Task: estimate the RPBE result for monoclinic Mo$_{3}$Al$_{8}$ in C2/m (remark: not checked against measurements; it has a gap in HSE06, so may be no metal).
Answer: areal ballistic conductance for transport normal to the (001) plane 0.0176 ×10¹⁵ S/m², areal ballistic conductance for transport normal to the (100) plane 0.0205 ×10¹⁵ S/m², areal ballistic conductance for transport normal to the (010) plane 0.0136 ×10¹⁵ S/m², areal ballistic conductance for transport normal to the (110) plane 0.0147 ×10¹⁵ S/m², areal ballistic conductance for transport normal to the (101) plane 0.0199 ×10¹⁵ S/m² and areal ballistic conductance for transport normal to the (011) plane 0.0142 ×10¹⁵ S/m²

Q: What does RPBE at r²SCAN's lattice give for a nearest-neighbor H$_{\mathrm{i}}$–Hf$_{\mathrm{Al}}$ pair in sapphire (Al$_{2}$O$_{3}$) (charge 0, C3 symmetry, local vibrational mode: the 2nd highest of 2, 2-fold degenerate)?
A: The harmonic vibrational frequency is 1193 1/cm.